Computed values

gaseous Pt(CO)2(OH2), name: aquadicarbonylplatinum by ωB97M-V//ωB97X-D3(BJ) → Pt 5d share of the orbital emptied by vertical ionization 56 %, Pt 6s share of the orbital emptied by vertical ionization 24 %, O 2p share of the orbital emptied by vertical ionization 8 %, C 2p share of the orbital emptied by vertical ionization 7 %, root-mean-square radius of the orbital emptied by vertical ionization 1.5 Å